compound & symmetry & functional & result \\
\hline
Nb1 O4 Sc1 & P2₁, #4 & DFT-PBE & unit-cell edge length a 3.698 Å; lattice parameter b 5.249 Å; lattice constant c 8.284 Å \\
Mo1 S2 Te2 V1 & P3m1, #156 & PBE+D3(BJ) & electronic density of states near the Fermi level (within about 0.4 eV) 0.346 states/eV per atom; spin polarisation of the electronic states near the Fermi level -24.76 %; largest local spin magnetic moment μ_spin 0.675 μB \\